formula, symmetry, system, method, result
Ni2GeSi, "P2_1/m, No. 11", "+2.4% [100] uniaxial strain, lateral dimensions fixed", DFT (PBE), density of electronic states g(E) within roughly 0.2 eV on either side of the Fermi level 0.301 states/eV per atom
Ta2HfSi6, C222, on the lattice of Ta2VSi6, DFT (PBE), density of electronic states g(E) within roughly 0.2 eV on either side of the Fermi level 0.203 states/eV per atom
PdIr5Ge2Si, "Amm2, No. 38", -, DFT (PBEsol), density of electronic states g(E) within roughly 0.2 eV on either side of the Fermi level 0.924 states/eV per atom
HfTiN2, P-3m1, on the lattice of HfMoN2, r2SCAN meta-GGA, density of electronic states g(E) within roughly 0.2 eV on either side of the Fermi level 0.522 states/eV per atom; mean carrier speed at the Fermi energy 4.148 10⁵ m/s